Formula  Symmetry  Method  Result
monoclinic GaTeS3  P2_1/c  r²SCAN+rVV10  formation enthalpy -0.35 eV per atom
monoclinic TiCrAgS4  Cm  r²SCAN  pressure coefficient of the band gap dE_g/dP -33.6 meV/GPa; calculated volume deformation potential of the band gap aV 1.93 eV; calculated logarithmic volume derivative of the minimum direct bandgap 1.62 eV; slope of ln(magnetic moment) vs. ln(volume) 0.20; K 57.6 GPa
cubic CrLuBa2O6  Fm-3m  HSE  calculated band gap 1.81 eV
tetragonal GaCu2LaGe  P4/nmm  r²SCAN  bulk modulus B0 100 GPa
orthorhombic YbH2  Pnma  r²SCAN  C44 35.7 GPa; C55 44.6 GPa; C66 41.0 GPa
monoclinic In2Pb3Cl8  C2/m  r²SCAN shifted to the HSE06 gap with spin–orbit coupling  calculated absorption threshold measured from the band-gap energy 0.06 eV; optical absorption edge at 10 μm⁻¹ (direct transitions only) 3.21 eV; α_direct at λ = 589 nm 0.00 per μm; theoretical maximum power conversion efficiency of a 0.5 μm thick solar cell from direct absorption 11.6 %
monoclinic PuCeRb2S4  P2/m  r²SCAN+rVV10  volume 29.0 Å³ per atom
cubic HoH2  Fm-3m  r²SCAN  bare conduction-electron plasma energy Ep 4.93 eV; position of the lowest plasmon resonance 1.75 eV; onset of interband transitions 2.21 eV; width of the transparent window on the high-energy side of the plasmon 0.46 eV; αs (opaque sample) 47 %; visible light transmission (VLT) through a 10 nm film 79 %
trigonal CoMnAs2  P-3m1  r²SCAN  σ_abs/V for a small spherical nanoparticle in water at λ = 400–700 nm 18 μm²/μm³; σ_abs/V for a small spherical nanoparticle in water at λ = 700–1350 nm 6.0 μm²/μm³
trigonal CuPtRh  P3m1  HSE  calculated band gap 0.00 eV
orthorhombic Ba3P3I2  Pnma  r²SCAN+rVV10  5p-projected electron count per Ba site in the occupied bands 6.0; Ba 5p-band center vs. EF (occupied states) -13.56 eV; 3p-projected electron count per P site in the occupied bands 4.2; 5p-projected electron count per I site in the occupied bands 5.7; I 5p-band center vs. EF (occupied states) -3.30 eV
InGa3O6  Cm  r²SCAN  C46 10.5 GPa
triclinic C26H36N2O2  P-1  r²SCAN+rVV10  C44 10.3 GPa; C55 8.8 GPa; C66 5.1 GPa; C14 -2.6 GPa; C15 -0.6 GPa; C16 -1.8 GPa
trigonal Sr2H3Br  P-3m1  r²SCAN  Bader partial charge averaged over Sr sites 1.51 e; Bader partial charge averaged over H sites -0.73 e; Bader partial charge averaged over Br sites -0.83 e
hcp In  -  r²SCAN  formation enthalpy 0.01 eV per atom
monoclinic InK3Rb2I6  C2/m  r²SCAN+rVV10  valence-band separation Ev1 − Ev2 0.95 eV
rhombohedral ordered Hf0.25Zr0.75S2  R-3m  r²SCAN+rVV10  conduction-band effective mass parallel to the ab plane 0.52 m₀; electron mass parallel to the c-axis 0.90 m₀
monoclinic C12H19O4P  P2_1  r²SCAN+rVV10  E_above_hull 85 meV per atom; cohesive energy 4.64 eV per atom; ρ 1.33 g/cc
rhombohedral In2ScBiO6  R3  r²SCAN  volume 13.3 Å³ per atom
C7H6NNaO3S2  P212121  r²SCAN+rVV10  closest O–H contact distance 0.97 Å; closest C–H contact distance 1.08 Å; closest C–N contact distance 1.34 Å; closest C–C contact distance 1.38 Å; closest O–S contact distance 1.45 Å; closest C–S contact distance 1.68 Å
monoclinic AlAu2NiO6  C2/c  r²SCAN+U  main component Vzz of the EFG tensor at Ni 4.17 ×10²¹ V/m²; electric field gradient asymmetry η at the nickel nucleus 0.24; magnitude of the Ni quadrupole coupling constant 16.3 MHz; Ni NQR frequency ν_NQR (highest line) 8.25 MHz; main component Vzz of the EFG tensor at Al 2.57 ×10²¹ V/m²; electric field gradient asymmetry η at the aluminum nucleus 0.74
Sr2PdPuO6  R-3  r²SCAN  n-type DOS effective mass 2.7 m₀; effective density of states at the conduction band edge at 300 K 1.1e+20 cm⁻³; energy offset of the next same-spin conduction band 0.00 eV; E_CBM(opposite spin) − E_CBM 0.38 eV; effective hole mass 0.69 m₀; effective hole mass for density of states calculations 0.97 m₀
orthorhombic NiGdSi2  Cmcm  r²SCAN  Bader partial charge averaged over Gd sites 1.55 e; Bader partial charge averaged over Ni sites -0.94 e; Bader partial charge averaged over Si sites -0.30 e
monoclinic CrScLa2Se6  P2_1/c  r²SCAN  average Bader volume per La atom 21.5 Å3; average Bader volume per Sc atom 10.7 Å3; average Bader volume per Cr atom 10.8 Å3; average Bader volume per Se atom 30.5 Å3